DFT results

## ordered Mo0.75W0.25O3 in P4
HSE06 results
formation energy per atom: -1.91 eV atom⁻¹

## In4MgAgLa in P4/mmm
PBEsol+D3(BJ) results
formation energy per atom: -0.30 eV atom⁻¹

## ordered AlP0.25As0.75 in C2/m
AM05 results
remark: doubtful: it includes the strain energy of another functional's geometry
formation energy per atom: -0.23 eV atom⁻¹

## SrMgO2 in R-3m
r²SCAN results
formation energy per atom: -2.76 eV atom⁻¹

## ordered In0.125Ga0.875As in R3m
LDA results
remark: doubtful: it includes the strain energy of another functional's geometry
formation energy per atom: -0.30 eV atom⁻¹

## CuRh in I41/amd
LDA results
remark: doubtful: it includes the strain energy of another functional's geometry
formation energy per atom: 0.10 eV atom⁻¹

## InYTe2 in Amm2
HSE06 results
formation energy per atom: -1.10 eV atom⁻¹

## Ga3AlN3P in P3m1
LDA results
formation energy per atom: -0.62 eV atom⁻¹

## MoCrTa4Ti4 in P-1
MACE-MPA-0 (machine-learned potential) results
formation energy per atom: -0.01 eV atom⁻¹

## Al7AgCa2 in P4mm
LDA results
formation energy per atom: -0.30 eV atom⁻¹

## YHCl2 in P63/mmc
r²SCAN+D3(BJ) results
formation energy per atom: -2.12 eV atom⁻¹

## MoNbTaP3 in R3
LDA results
remark: doubtful: it includes the strain energy of another functional's geometry
formation energy per atom: -0.95 eV atom⁻¹